compound & space group & case & theory & remark & result \\
\hline
tantalum(III) nitride (TaN) & P$\bar{6}$m2, no. 187 & cleavage through a sheet of C on N sites in the (10-10) plane, WC-type lattice, C density 2.95 nm⁻² or 1 in 4 primitive plane cells, charge-neutral cell, cut between atomic layers 1.70 Å apart, exposing N on one side and Ta on the other & PBEsol on rescaled r²SCAN geometries & not checked against measurements; may be of another magnetic state; the clean faces are a reconstruction, which may need heat to form & relaxed ΔW$_{sep}$ per C atom (bulk-to-surface E$_{seg}$, negative if embrittling) 0.32 eV; relative shift of the relaxed separation work from the pure-crystal value 3.6 %; relaxed W$_{sep}$ (total for the two surfaces) 4.35 J/m² \\
reaction Rh(EtCp)(cod)* + O* → Rh(EtCp)* + cyclo[CH(O)CH2CH2CHCHCH2CH2CH]* on Rh(111) precovered with 7.6 O per nm² & - & 1.57 nm² cell, cod: 1,5-cyclooctadiene & r²SCAN+rVV10//rev-vdW-DF2 & the same calculation in rev-vdW-DF2 missed its lab check on clean surfaces' barriers; includes a transfer of charge that depends on the cell, and is probably overstated; the layer has a lower arrangement that the search missed; the barrier may be too high, as the path starts above the reactants' lowest state; the layer rearranges into a higher form than its reference, and a lower one may exist; the search may have missed a lower arrangement of the layer; only an estimate, as no saddle converged; the slab's lower magnetic state isn't used & activation energy relative to the separately adsorbed reactants 2.50 eV \\
Si$_{3}$H$_{8}$* → SiH$_{3}$SiH$_{2}$* + SiH$_{3}$* step on a mixed Co/Si-terminated CoSi(100) slab carrying 1.9 co-adsorbed Cp per nm² & - & surface cell area 1.56 nm² & optB88-vdW//rev-vdW-DF2 & not checked against measurements; an adsorbate has partly split; an adsorbed state may be short-lived; it may split as it lands & reaction energy at infinite separation of the adsorbed species -0.66 eV \\
aluminium arsenide (AlAs) & - & Al$_{As}$ defect, charge +4, atom: As with 5 Al at 2.47 to 2.64 Å, 2.6 Å from the defect & HSE06 ΔSCF on r²SCAN geometries & such values missed their lab check; one k-point can split like atoms by about 0.3 eV & As 3d BE shift vs. pristine crystal 1.64 eV \\
rhombohedral lanthanum aluminium oxide & R$\bar{3}$c, no. 167 & Cu$_{Al}$ defect, charge state -2 & r²SCAN & - & mean Bader charge on 6 O atoms at 2.1 Å from the defect centre -1.47 e; mean Bader charge on 8 La atoms at 3.2 Å from the defect centre 2.13 e; mean Bader charge on 3 Al atoms at 3.9 Å from the defect centre 2.52 e \\
the reaction Mo(NH3)Cp2* → Mo(NH3)(Cp)* + (Cp)* on Mo/N-terminated β-Mo2N(001) & - & - & RPBE//rev-vdW-DF2 & an adsorbate's ring lies on the surface, and has nearly left its metal; the barrier may be far too high, as the path may not begin at the reactant's lowest pose; no saddle was found on the path; the top lies below the separated reactants or products & E$_{max}$(proposed path) − E(adsorbed reactant) -0.03 eV \\
amorphous indium gallium zinc oxide with an atomic ratio of In:Ga:Zn = 1:4:1 & - & Ga atom (bonded to 5 O; 3.48 Å from the defect) at an O vacancy holding one H (charge +1; as H on metal; the missing O was bonded to 3 Ga and 1 Zn; nearest metals Ga at 1.8 Å, Ga at 2.0 Å, Ga at 2.4 Å, Zn at 2.6 Å and Ga at 3.6 Å) & HSE06 on r²SCAN geometries & such values missed their lab check; a learned potential made the glass & ⁷¹Ga QCC (C_Q) 15.9 MHz \\
carborundum (SiC) & P6$_{3}$mc, no. 186 & Mo on Si's site at the C core of the basal 30° Shockley partial, 4H polytype, Burgers vector 1/3⟨1-100⟩, line along ⟨11-20⟩, glide plane (0001), core structure: glide set, with its core atoms paired along the line, one defect per 12.3 Å of line & HSE06 on r²SCAN geometries & the same calculation in r2SCAN missed its lab check in Si & binding energy to the dislocation (positive = attractive) at a Fermi level 0.46 eV above the VBM 0.75 eV; binding energy to the dislocation (positive = attractive) at a Fermi level 2.39 eV above the VBM 1.46 eV \\
amorphous indium gallium zinc oxide with an atomic ratio of In:Ga:Zn = 2:1:3 & - & Zn atom (neighbours O at 1.94, 1.94, 1.98, 2.05 and 2.50 Å; nearest metal Ga at 2.78 Å), no defects, quench #4 & LAK ΔSCF on r²SCAN geometries & not checked against measurements; a learned potential made the glass & Zn 2p XPS binding energy shift vs. the mean over Zn atoms in the defect-free film 0.01 eV \\
quartz (silicon(IV) oxide) & P3$_{2}$21, no. 154 & nearest-neighbor Zr$_{Si}$–Na$_{i}$ pair, charge 0, spin 1/2, about C1 symmetry, nucleus: O with 1 Si at 1.58 Å, 1 Zr at 2.06 Å and 1 Na at 2.14 Å, 2.06 Å from the atom with the most spin & r²SCAN on HSE06 geometries & this charge is never the stable one; in a test radical the isotropic part was over 25% off the all-electron value & a$_{iso}$(¹⁷O) -18.4 MHz; anisotropic part b of the ¹⁷O hyperfine interaction (A∥ = a$_{iso}$ + 2b) -3.08 MHz \\
amorphous phase of InGaZnO$_{4}$ (270 K/ps quench) & - & O atom (neighbours Zn at 1.97 Å (which has 4 O), In at 2.18 Å (6 O), In at 2.21 Å (5 O), In at 2.27 Å (4 O); 2.56 Å from the defect) at an O vacancy with one H 3.7 Å away (charge 0; as H on metal; the missing O was bonded to 2 In and 1 Ga; the metals nearest to the vacant site are In at 2.0 Å, Zn at 2.2 Å, Zn at 2.6 Å, Zn at 2.7 Å and Ga at 2.9 Å) & LAK on r²SCAN geometries & a learned potential made the glass; it may ionize in a larger cell & spin-up minus spin-down s-electron count in the atomic PAW sphere 0.015 electrons; p component of the local spin magnetization in the PAW sphere 0.080 electrons \\
adsorbed OOH on Ir(111) with preadsorbed CO at 7.8 per nm² & - & surface cell area 1.03 nm² & r²SCAN+rVV10//rev-vdW-DF2 & the same calculation in rev-vdW-DF2 missed its lab check on clean surfaces; the layer rearranges into a higher form than its reference, and a lower one may exist; an adsorbed state may be short-lived & formation energy ΔE$_{f}$ with respect to gaseous H$_{2}$O and H$_{2}$ 3.60 eV; change in adsorption energy relative to the clean surface (positive = weaker binding) 0.25 eV \\
amorphous HfO$_{2}$ bearing 6.7 fluorine atoms per square nanometer & - & Cl atom (bonded to B, and to Hf of the surface; Cl-B 1.97 Å, Cl-surface Hf 2.62 Å) of intact adsorbed BCl3, surface coverage 0.84 nm⁻² & HSE06 ΔSCF on r²SCAN+rVV10 geometries & not checked against measurements; one small patch, and a learned potential made the glass; the surface is metastable, as it has a lower form & Cl 2p3/2 XPS chemical shift referenced to the Cl atom bonded to B in the free BCl$_{3}$ molecule -1.75 eV \\
amorphous Ga-Zn mixed oxide with a molar Ga-to-Zn ratio of 5:1 & - & O atom (bonded to 3 Ga; 3.87 Å from the defect) at an O vacancy with one H 4.0 Å away (charge +1; as H on metal; the missing O was bonded to 3 Ga; the metals nearest to the vacant site are Ga at 1.7 Å, Ga at 2.1 Å, Ga at 2.4 Å, Ga at 3.0 Å and Ga at 3.4 Å) & LAK on r²SCAN geometries & such values missed their lab check; a learned potential made the glass; includes a lasting rearrangement of the glass & electric quadrupole coupling constant C_Q of the O-17 nucleus 4.52 MHz \\
formation of IrH(C$_{2}$H$_{5}$)I(CO)$_{3}$ from IrH(CO)$_{3}$ and CH$_{3}$CH$_{2}$I by gas-phase oxidative addition & - & - & ωB97M-V//ωB97X-D3(BJ) & this method missed its lab check on activation energies; backside and radical paths weren't searched & ΔH‡ (298 K, singlet path, vs. separated reactants) 110.1 kJ/mol \\
reaction H$_{3}$PO$_{4}$ + In(OH)$_{2}$(OInCl$_{2}$(H$_{2}$O))(H$_{2}$O) ⟶ P(O)(OH)$_{2}$(OInCl$_{2}$(H$_{2}$O)) + In(OH)$_{3}$(H$_{2}$O) (aqueous) & - & undissociated species, c = 1 mol/L, pure H2O as implicit solvent only & DLPNO-CCSD(T)/CBS//B3LYP-D4 plus ωB97M-V/SMD solvation & checked against only a few measurements & Gibbs free energy of reaction at 25 °C 0.6 kJ/mol \\
amorphous In-Ga mixed oxide with a molar In-to-Ga ratio of 1:5 & - & O atom (bonded to 1 In and 2 Ga; 3.68 Å from the defect) at an O vacancy (charge +2; the missing O was bonded to 3 Ga; nearest metals Ga at 2.1 Å, Ga at 2.3 Å, Ga at 2.7 Å, Ga at 2.7 Å and Ga at 3.8 Å) & r²SCAN & not checked against measurements; a learned potential made the glass; without the cell's charged background, about 0.2 eV higher per unit of positive charge; with the core hole its sign may differ & initial-state chemical shift of the O 1s binding energy from its mean in the defect-free film 0.25 eV; change in the atom's initial-state O 1s binding energy on introducing the defect 0.71 eV \\
P occupying a lattice site of Si with additional H near the interface between a film of HfO$_{2}$ and its Si(001) substrate & - & interface 1 (HfO$_{2}$ on the upper Si(001) face), 0.4 Å into the Si & HISS & one site in one model; a metastable level in HSE06; the passivant doesn't stay bonded at the defect; includes a wider rearrangement of the stack; the same calculation in HSE06 missed its lab check & E$_{t}$ − E$_{v}$ (+2/+1), Si 1.41 eV \\
V_N + H near the Al$_{2}$O$_{3}$/Al$_{0.25}$Ga$_{0.75}$N(0001) interface & - & interface 1 (Al$_{2}$O$_{3}$ on Ga-polar Al$_{0.25}$Ga$_{0.75}$N(0001)), 1.5 Å into the Al$_{0.25}$Ga$_{0.75}$N & r²SCAN & one site in one model; includes a wider rearrangement of the stack; its depth differs with its charge; not checked against measurements & H binding energy at fixed charge state q = -1 (free-atom reference, positive = bound) 2.29 eV; H binding energy at fixed charge state q = -2 (free-atom reference, positive = bound) 2.82 eV \\
amorphous In-Ga-Zn oxide (In:Ga:Zn = 1:2:1) & - & O atom (bonded to 2 Ga and 2 Zn; 3.97 Å from the defect) at an O vacancy holding two H (charge 0; as two H on metals; the missing O was bonded to 1 In, 1 Ga and 1 Zn; nearest metals Zn at 1.8 Å, Ga at 2.1 Å, In at 2.6 Å, Ga at 3.1 Å and Ga at 3.2 Å) & r²SCAN & not checked against measurements; a learned potential made the glass; with the core hole its sign may differ & initial-state chemical shift of the O 1s binding energy from its mean in the defect-free film 0.64 eV; change in the atom's initial-state O 1s binding energy on introducing the defect -0.12 eV \\
adsorbed CHNH on NiAl(110) (mixed Al/Ni termination, Al(CH$_{3}$) precoverage 5.3 nm⁻²) & - & surface cell area 0.94 nm² & rev-vdW-DF2 & this method missed its lab check on clean surfaces & ΔE$_{f}$ (vs. CH$_{4}$(g), NH$_{3}$(g), H$_{2}$(g)) 1.53 eV; change in adsorption energy relative to the clean surface (positive = weaker binding) 0.06 eV \\
α-Al2O3 & R-3c & C on Al's site next to Si on Al's site, charge +1, spin 1/2, about C3 symmetry, nucleus: Al with 6 O at 1.82 to 2.17 Å, 3.0 Å from the atom with the most spin, mean of 3 alike & r²SCAN on HSE06 geometries & the isotropic part lacks core polarization & ²⁷Al isotropic hyperfine coupling constant 6.08 MHz; ²⁷Al dipolar hyperfine coupling b (A$_{∥}$ = a$_{iso}$ + 2b) 1.17 MHz \\
gallium monoarsenide (GaAs) & - & nearest-neighbor Te$_{As}$–V$_{Ga}$ pair, charge 0, spin 1, about C3v symmetry, nucleus: Ga with 4 As at 2.44 to 2.47 Å, 2.44 Å from the atom with the most spin, mean of 3 alike & r²SCAN on HSE06 geometries & the ground state is unsure; probably depends on the cell's size; the isotropic part lacks core polarization; in a test radical the isotropic part was over 25% off the all-electron value & ⁶⁹Ga isotropic hyperfine coupling -17.5 MHz; ⁶⁹Ga anisotropic hyperfine parameter b (A∥ = a + 2b) 0.96 MHz \\
amorphous In-Zn oxide (In:Zn = 5:1) & - & O atom (bonded to 3 In and 1 Zn at 2.02 to 2.29 Å), defect-free, quenched sample 6 & r²SCAN with semicore states & such values missed their lab check; a learned potential made the glass & electric quadrupole coupling constant C_Q of the O-17 nucleus 3.52 MHz \\